GGA-PBEsol predicts that Au1 Sb1 Sn1 (space group P4_222) has an enthalpy of formation of -0.06 eV per atom.
DFT-LDA predicts that CsReCl6 (space group R-3m) (remark: doubtful: it includes the strain energy of another functional's geometry) has an enthalpy of formation of -1.15 eV per atom.